Computed values

formula	space group	system	method	energy relative to the unstrained structure [meV/atom]	avg. in-plane stress (+ = tension) [GPa]
InLiO	P4/mmm	+0.8% biaxial strain in the (110) plane	PET-MAD-S 1.6 (machine-learned potential)	1.756	2.507